First-principles data

Crystal	Method	Remark	Rate per path of hopping on the terrace (25 °C) [s⁻¹]	Rate per path of hopping on the terrace (100 °C) [s⁻¹]	Rate per path of hopping on the terrace (250 °C) [s⁻¹]	Rate per path of hopping on the terrace (400 °C) [s⁻¹]
single Pt adatom at a close-packed step of V(110)	transition-state theory on RPBE with PBEsol's prefactor	the same calculation in r2SCAN+rVV10 missed its lab check on barriers; the program warned about an electronic state	82000	2.3e+06	1e+08	8.6e+08